First-principles data

trigonal NiSr4Ge3Te4O24 (space group P312) was studied in r2SCAN, where its net spin moment equals 0.00 μ_B/atom.

orthorhombic HfInCuSe3 (space group Cmcm) was studied in r2SCAN, where its net spin moment equals 0.00 μ_B/atom.

Within r2SCAN+rVV10, tetragonal SnRh2ZrSb2 (space group P-42m) is found to have a net spin moment of 0.00 μ_B/atom.

Within r2SCAN, trigonal Ga4Sc2O9 (space group P-3c1) is found to have a net spin moment of 0.00 μ_B/atom.